Compound  Space group  Case  Method  net magnetization [μB per atom]
Ba2UCoO6 (barium uranium cobalt oxide)  Fm-3m  -  DFT-r2SCAN  0.30
FeCoSi  Pnma  at 5 GPa  DFT-PBEsol  0.19